ZrMn6Fe6 (Cm) was studied in r²SCAN, where its local magnetic moment on Zr equals -0.63 μ_B.

cubic Ba4MnPa3O12 (#229) was studied in r²SCAN, where its local magnetic moment on Mn equals 4.27 μ_B and its local magnetic moment on Pa equals 0.27 μ_B.

tetragonal Zr6CoNi (#139) was studied in r²SCAN, where its local magnetic moment on Co equals 1.50 μ_B and its local magnetic moment on Ni equals -0.38 μ_B.

Na4FePtO6 (C2) was studied in r2SCAN+U, where its local magnetic moment on Fe equals 3.92 μ_B and its local magnetic moment on Pt equals -0.25 μ_B.